DFT results

crystal, system, method, remark, result
Si(110) with each topmost Si atom capped by a single H, "band of the bend of SiH bonded to three Si (6 modes per cell) at the reacting site before the step Si-H* + SiMe3(NMe2) → Si-SiMe3* + HNMe2, 1.3 nm² cell", PBEsol, -, harmonic wavenumber (intensity-weighted mean) 587 cm-1
low quartz (SiO2), "boron-sulfur pair (BSi–SO), charge 0, C1 symmetry, local vibrational mode: the 3rd highest of 4, in a phonon gap", r²SCAN, "its lab check passed, but had no case like this", harmonic wavenumber 940 cm-1; harmonic wavenumber (¹⁰B in place of ¹¹B at the defect's B) 947 cm-1